{"compound": "amorphous In-Ga-Zn oxide (In:Ga:Zn = 3:2:1)", "system": "Ga atom (bonded to 4 O; 3.36 Å from the defect) at an O vacancy with one H 2.8 Å away (charge -1; as H on metal; the missing O was bonded to 4 In; the metals nearest to the vacant site are In at 1.7 Å, In at 2.0 Å, In at 2.2 Å, In at 2.4 Å and Ga at 3.4 Å)", "method": "r2SCAN", "remark": "such values missed their lab check; a learned potential made the glass; it may ionize in a larger cell; metals trap two of the electrons, and in HSE06 such forms are almost never as stable as charge +1", "NQCC C_Q for Ga-71 [MHz]": 14.9, "EFG asymmetry parameter η": 0.65}
{"compound": "bare anatase TiO2(101)", "system": "etch step *OH + *OH → *O + H2O(g) (H2O forming from OH and a neighbouring OH; once the site has reacted with 2 HBr), 1.16 nm² cell", "method": "rev-vdW-DF2//r2SCAN+rVV10", "remark": "not checked against measurements; the initial surface may have a lower form", "ΔE‡ [eV]": 0.76, "E(TS) − E(adsorbed products) [eV]": 0.32}
{"compound": "amorphous InZnO_x (In/Zn = 1/5)", "system": "O atom (bonded to 1 In and 3 Zn; to 1 In and 4 Zn without the defect; 2.90 Å from the defect) at interstitial H (charge -1; as H on metal; nearest metals Zn at 1.6 Å, Zn at 1.7 Å, Zn at 2.9 Å, Zn at 3.2 Å and Zn at 3.2 Å)", "method": "r2SCAN", "remark": "such values missed their lab check; a learned potential made the glass; usually not the lowest form at this charge; includes a lasting rearrangement of the glass", "¹⁷O quadrupole coupling constant (C_Q) [MHz]": 1.73, "EFG asymmetry parameter η": 0.66}
{"compound": "α-quartz SiO2", "space_group": "P3221", "system": "C on O's site next to interstitial K, charge 0, spin 1/2, about C1 symmetry, nucleus: O with 2 Si at 1.61 to 1.62 Å, 2.79 Å from the atom with the most spin", "method": "PBEsol on HSE06 geometries", "isotropic hyperfine parameter a for ¹⁷O [MHz]": -8.67, "uniaxial hyperfine constant b of the oxygen-17 nucleus (A∥ = a + 2b) [MHz]": -5.05, "¹⁷O nuclear quadrupole coupling e²Qq/h [MHz]": -4.96, "spin density integrated over the atom's Voronoi cell [electrons]": 0.032}
{"compound": "clean InP(110)", "system": "etch step SF4(g) → 2 F (each on 1 In) + SF2 (on 1 P) (SF4 breaking its S-F bond), 1.47 nm² cell", "method": "HSE06-D3(BJ)//r2SCAN+rVV10", "remark": "not checked against measurements; the saddle may be that of another motion", "ΔE‡ relative to the initial state [eV]": 0.19, "transition-state energy relative to the separated reactants [eV]": -0.52, "activation energy of the reverse reaction [eV]": 0.84}
{"compound": "anatase TiO2 (I41/amd) doped with Ce on 3.12% of the Ti sites (9.1×10²⁰ cm⁻³)", "system": "periodic array of neutral dopants, at the undoped r2SCAN lattice, no spin-orbit coupling", "method": "LAK on r2SCAN geometries", "remark": "not checked against measurements", "impurity scattering potential for electrons (rms matrix element times cell volume) at q = 0.66 Å⁻¹ and 0.12 eV from the conduction band edge [eV Å³]": 73}
{"compound": "Si(100)-(2×1), with one H on each dimer atom", "system": "band of the twist of CH2 bonded to C and N (mixed with the rock of CH3 bonded to C; wag of CH2 bonded to C and N; 6 modes per cell) at the reacting site after the step Si-H* + Hf(NEt2)4 → Si-Hf(NEt2)3* + HNEt2, 1.2 nm² cell", "method": "r2SCAN+rVV10", "remark": "the product may have lower forms", "relative contribution of the named vibration to the band [%]": 63}
{"compound": "rutile germanium dioxide", "space_group": "P42/mnm", "system": "vacancy–silicon complex (V_Ge–Si_Ge), charge -3, spin 1/2, about C1 symmetry, nucleus: O with 1 Si at 1.80 Å and 1 Ge at 1.93 Å, with the most spin", "method": "HSE06", "smallest-magnitude principal value of the ¹⁷O hyperfine tensor [MHz]": 69.9, "principal component of A(¹⁷O) with the second-largest magnitude [MHz]": 73.7, "largest-magnitude principal value of the ¹⁷O hyperfine tensor [MHz]": -319, "core-polarization contribution to the ¹⁷O isotropic hyperfine coupling constant [MHz]": 110}
{"compound": "amorphous In-Ga-Zn oxide (In:Ga:Zn = 1:3:6)", "system": "O atom (bonded to 2 In and 2 Zn; 2.47 Å from the defect) at an O vacancy holding two H (charge 0; as two H on metals; the missing O was bonded to 3 In and 1 Zn; nearest metals Zn at 2.3 Å, In at 2.3 Å, In at 2.4 Å, In at 2.5 Å and In at 3.0 Å)", "method": "LAK on r2SCAN geometries", "remark": "such values missed their lab check; a learned potential made the glass", "¹⁷O quadrupole coupling constant (C_Q) [MHz]": -2.65}
{"compound": "gaseous c-C4F8O", "system": "name: octafluorotetrahydrofuran", "method": "G0W0@ωB97X-D3(BJ)//ωB97X-D3(BJ)", "ionisation energy of occupied level 7, counted from the highest, degenerate levels grouped [eV]": 17.2, "ionisation energy of occupied level 8, counted from the highest, degenerate levels grouped [eV]": 17.7, "ionisation energy of occupied level 9, counted from the highest, degenerate levels grouped [eV]": 18.1}
{"compound": "Ce-doped monoclinic ZrO2 (P21/c) with 6.25% of cation sites substituted", "system": "clamped to the polar phase's (001) plane at +3% biaxial strain, in its own lowest orientation, one quasi-random Zr30Ce2O64 cell", "method": "r2SCAN", "remark": "not checked against measurements", "energy above the polar Pca2_1 film [meV per formula unit]": -96.5}
{"compound": "one N2 molecule on a suspended 1H-MoS2 monolayer with a MoS₆ vacancy (one Mo plus its six S neighbours)", "method": "r2SCAN+rVV10", "remark": "r2SCAN+rVV10 missed its lab check on the few such cases measured; the empty opening is metastable; the gas bonds to the opening on its way, and may stay there; the molecule can also react with the sheet", "energy of the penetration transition state with respect to the free gas [eV]": 0.036, "permeation barrier height E(TS) − E(physisorbed) [eV]": 0.17}
{"compound": "zincblende cadmium telluride", "space_group": "F-43m", "system": "antimony-on-cadmium substitution, net spin 1 μB at charge +2 and 0 μB at charge +1", "method": "HSE06", "remark": "from an extrapolated curve; such barriers missed their lab check, and real ones can be far lower", "classical electron trapping barrier from configuration-coordinate potential energy curves, defect charge +2 before capture [eV]": 1.20}
{"compound": "grain-boundary diffusion of B along the (10-11)[1-210] symmetric tilt boundary of hcp Ru", "method": "PBEsol", "remark": "the same calculation in r2SCAN missed its lab check", "ΔE_seg (reference: most stable solute site in bulk Ru, negative = segregation favored) [eV]": -0.55}
{"compound": "H-terminated Ge(001)-(2×1) except at the reaction site", "system": "reaction F* + H* → HF(g) (recombinative desorption) at the two atoms of one dimer (Ge-F and Sn-H), 2.56 nm² cell", "method": "r2SCAN+rVV10", "d(F–H) at the TS (bond formed) [Å]": 1.29, "R(Sn-H) in the transition-state geometry, bond broken [Å]": 1.97, "R(Ge-F) in the transition-state geometry, bond broken [Å]": 1.98, "lower bound on the TS imaginary frequency [1/cm]": 1118}
{"compound": "Hf_B defect in a freestanding h-BN monolayer", "method": "r2SCAN+rVV10+SOC", "remark": "depends on the cell's size; the electrons may not be bound; such values missed their lab check", "acceptor level (0/-) above Ev [eV]": 5.28, "ε(0/-1) − E_vac [eV]": -0.76}
{"compound": "4H-SiC", "space_group": "P63mc", "system": "Si on C's site next to interstitial F, on the quasi-cubic site of C, net spin 1 μB at charge +2 and 0 μB at charge +1, in a metastable form at charge +1", "method": "r2SCAN", "remark": "one charge is never the lowest (negative U); one charge would lose its carrier to a band; this method missed its lab check", "double donor level (2+/+) above Ev [eV]": 0.00, "double donor level (2+/+) below Ec [eV]": 2.61}
{"compound": "gas-phase protolysis Pt(MeCp)(CH3)3 + (CH3)2NNH2 → Pt(CH3N(CH3)NH)(MeCp)(CH3)2 + CH4", "method": "r2SCAN-D4//ωB97X-D3(BJ)", "remark": "the same calculation in ωB97M-V missed its lab check on transition metals' reaction enthalpies", "enthalpy of reaction at 298 K [kJ mol⁻¹]": -6.4}
{"compound": "cubic tantalum (Ta)", "space_group": "Im-3m", "system": "free-standing [111] NW (diameter 1.97 nm), 48 atoms per repeat", "method": "r2SCAN", "remark": "this method missed its lab check on elements' work functions", "WF [eV]": 4.50}
{"compound": "the gas-phase protolysis Sn(CH3O)2Cl2 + CH3OH → Sn(CH3O)3Cl + HCl", "method": "PBE0-D3(BJ)//ωB97X-D3(BJ)", "remark": "the same calculation in ωB97M-V missed its lab check on activation energies; the saddle lies below the separated products", "H(TS) − H(separated reactants) at 298 K on the singlet (S = 0) surface [kJ mol⁻¹]": 36.9}
{"compound": "thermal ALD of MoSi2 on Si-terminated hexagonal MoSi2(10-11) from Mo(N(CH3)2)4, then Si2Cl6, then H2", "system": "doses: 10 Pa for 2 s then 100 Pa for 10 s then 100 Pa for 10 s, with 5 s purges", "method": "a mean-field microkinetic model on r2SCAN+rVV10//rev-vdW-DF2 (worse than guessing on published processes)", "remark": "this model missed its lab check; growth from the precursor alone may be false; the model has no sink for the precursor's carbon, so any that stays limits growth; saturation is unsure, as dense layers rebuild the surface; unlimited, CVD-like growth from an endless supply of gas, off the film's composition, with solid Mo2C favoured", "net per-cycle Mo growth at 200 °C [atoms/nm²]": 2000, "net per-cycle Si growth at 200 °C [atoms/nm²]": 0.00}
{"compound": "amorphous mixed oxide of indium, gallium and zinc in the atomic proportions 2:1:3", "system": "In atom (bonded to 6 O; 3.21 Å from the defect) at interstitial H (charge -1; as H on metal; nearest metals Zn at 1.6 Å, Zn at 1.7 Å, Zn at 2.8 Å, Zn at 2.8 Å and Ga at 3.0 Å)", "method": "r2SCAN", "remark": "such values missed their lab check, which had only other elements; a learned potential made the glass; usually not the lowest form at this charge", "C_Q(¹¹⁵In) [MHz]": 151, "EFG asymmetry parameter η": 0.35}
{"compound": "surface reaction AlCl3(ads) → AlCl2(ads) + Cl(ads) on Al/Sc-terminated Al3Sc(111) with 10.3 Sc adatoms per nm²", "system": "1.16 nm² cell", "method": "harmonic transition-state theory on rev-vdW-DF2", "remark": "this method missed its lab check on clean surfaces' barriers; the surface itself rearranges; the program warned about an electronic state; may be too fast, as any rise to the separated fragments isn't counted", "log10 of the reactive sticking coefficient at 300 °C": 0.0}
{"compound": "the gas-phase dissociative ionization e⁻ + Hf(NMe2)3(SMe) → Hf(NMe2)3⁺ + SMe + 2 e⁻", "method": "r2SCAN-D4//ωB97X-D3(BJ)", "remark": "not checked against measurements", "thermochemical threshold at 0 K [eV]": 9.22}
{"compound": "baddeleyite (zirconia)", "system": "silicon–germanium complex (Si_Zr–Ge_Zr), charge -2", "method": "r2SCAN", "Bader effective charge of an individual O atom at a distance of 3.0 Å from the defect center [e]": -1.31, "Bader effective charge of an individual O atom at a distance of 3.1 Å from the defect center [e]": -1.30, "Bader effective charge of an individual O atom at a distance of 3.4 Å from the defect center [e]": -1.53, "Bader effective charge of an individual O atom at a distance of 3.5 Å from the defect center [e]": -1.33, "average Bader charge of 2 O atoms 4.0 Å from the defect center [e]": -1.31, "Bader effective charge of an individual O atom at a distance of 4.4 Å from the defect center [e]": -1.32}
{"compound": "orthorhombic Hf0.5Zr0.5O2 between TiN(111) electrodes with 5.6 more O per nm²", "system": "O atom (bonded to 2 Ti at 2.22 to 2.26 Å, 2 Hf at 2.26 Å and 1 La at 2.44 Å; bonded to the added La; 1.6 Å into the orthorhombic Hf0.5Zr0.5O2 from the electrode's outer plane that the polarization points towards) at La on Ti's site (0.3 Å outside the electrode's outer plane that the polarization points towards) in a stack", "method": "LAK ΔSCF on r2SCAN geometries", "remark": "atoms' shifts narrowly missed their lab check; one small model of the interface; the oxide has a head-to-head domain wall; the oxide's binding energies are probably too high", "Fermi-level-referenced O 1s binding energy (calibrated with one measured line) [eV]": 531.02}
{"compound": "w-aluminum nitride", "system": "scandium–beryllium complex (Sc_Al–Be_Al), charge 0, spin 1/2, about C1 symmetry, nucleus: Al with 4 N at 1.87 to 1.90 Å, 1.88 Å from the atom with the most spin, the higher in isotropic coupling's size of 2 such", "method": "DD-PBE0 on HSE06 geometries", "remark": "the isotropic part lacks core polarization", "isotropic ²⁷Al HFCC [MHz]": -27.5, "axial part b of the aluminum-27 hyperfine interaction (A∥ = A_iso + 2b) [MHz]": 1.04}
{"compound": "initially bare α-Al2O3(0001), after replacing 2.9 O per nm² by S", "system": "1.37 nm² cell", "method": "RPBE//r2SCAN+rVV10", "remark": "a rebuilt layer, which a real surface needn't reach", "ΔE_vac vs. the unmodified surface (referenced to the potential deep in the slab) [eV]": 2.29}
{"compound": "gaseous 4-NCC6H4NH2", "system": "name: 4-aminobenzonitrile", "method": "G0W0@ωB97X-D3(BJ)//ωB97X-D3(BJ)", "ionisation energy of occupied level 7, counted from the highest, degenerate levels grouped [eV]": 14.0, "ionisation energy of occupied level 8, counted from the highest, degenerate levels grouped [eV]": 14.0, "ionisation energy of occupied level 9, counted from the highest, degenerate levels grouped [eV]": 15.1, "ionisation energy of occupied level 10, counted from the highest, degenerate levels grouped [eV]": 15.5, "ionisation energy of occupied level 11, counted from the highest, degenerate levels grouped [eV]": 15.6, "ionisation energy of occupied level 12, counted from the highest, degenerate levels grouped [eV]": 17.6}
{"compound": "B1 magnesium oxide", "system": "lithium–gallium complex (Li_Mg–Ga_Mg), in its lowest form at each charge", "method": "HSE06", "remark": "the pair may not be bound; not checked against measurements", "transition level (0/2-) above Ev [eV]": 6.10, "pressure coefficient of ε(0/-2) − EV [meV/GPa]": 58, "linear pressure coefficient of E_CBM − ε(0/-2) [meV/GPa]": 7}
{"compound": "amorphous In2O3", "system": "O atom (bonded to 4 In; 3.01 Å from the defect) at an O vacancy with one H 3.3 Å away (charge -1; as H on metal; the missing O was bonded to 3 In; the metals nearest to the vacant site are In at 1.4 Å, In at 1.9 Å, In at 2.3 Å, In at 3.1 Å and In at 3.8 Å)", "method": "r2SCAN", "remark": "not checked against measurements; a learned potential made the glass; metals trap two of the electrons, and in HSE06 such forms are almost never as stable as charge +1; without the cell's charged background, about 0.2 eV higher per unit of positive charge; with the core hole its sign may differ", "initial-state chemical shift of the O 1s binding energy from its mean in the defect-free film [eV]": -0.35, "initial-state ΔBE(O 1s) vs. the same atom without the defect [eV]": 0.01}
{"compound": "cubic tantalum carbide (TaC)", "space_group": "Fm-3m", "system": "iron diffusion via vacancies, on Ta's site, paired with a vacancy of Ta", "method": "PBEsol on r2SCAN geometries", "remark": "the same calculation in r2SCAN missed its lab check", "Ea for diffusion at constant cv [eV]": 4.48}